Computed values

Cd3SnS2Te2 (P4/mmm) | r2SCAN | cell volume per atom 25.5 Å^3/atom
HfZr2TiO8 (Pm, monoclinic), -1.5% (001) biaxial strain | PBE | cell volume per atom 20.1 Å^3/atom
Pb5C4Ge (R3m, rhombohedral), at 1.5 gigapascals | MACE-MPA-0 (machine-learned potential) | cell volume per atom 20.6 Å^3/atom
NaAgHgO2 (I4mm, tetragonal), at 7.5 gigapascals | MACE-MPA-0 (machine-learned potential) | cell volume per atom 14.7 Å^3/atom